First-principles data

scandium manganese tin nitride (ScMnSnN) (P$\bar{6}$m2, #187) by r²SCAN -> net moment 1.0 μB/atom
As$_6$Cu$_4$N$_{12}$O (I$\bar{4}$3m, #217) by r²SCAN -> net moment 0.2 μB/atom
O$_6$RuSrTe (P312, #149), -2.25% biaxial strain in the (0001) plane, other dimensions held by DFT-LDA -> net moment 0.2 μB/atom
Mn-Fe-Pd-Ni compound MnFe$_3$PdNi$_3$ (Imm2, #44) by GGA-PBEsol -> net moment 1.6 μB/atom
bismuth iron aluminum oxide (Bi$_2$FeAlO$_6$) (P4/mmm, #123) by DFT-LDA -> net moment 0.2 μB/atom
rubidium silver ruthenium fluoride (Rb$_2$AgRuF$_6$) (Fm$\bar{3}$m, #225) by BLYP -> net moment 0.1 μB/atom
Ti3Co2Cu2 (I4/mmm), at 3 GPa by GGA-PBEsol (remark: doubtful) -> net moment 0.1 μB/atom
FeCo8 (I4/mmm), -2% uniaxial strain along [110] by GGA-PBEsol -> net moment 1.7 μB/atom